With r²SCAN, we obtain for Ba$_{2}$O$_{10}$Ru$_{3}$ (C2/m) a states at the Fermi level per eV per atom of its element (Ba 5d) of 0.043, a states at the Fermi level per eV per atom of its element (Ru 4d) of 0.67 and a states at the Fermi level per eV per atom of its element (O 2p) of 0.26.
With HSE, we obtain for F$_{6}$NaPbY (P4$_{2}$nm) a calculated band gap of 6.59 eV.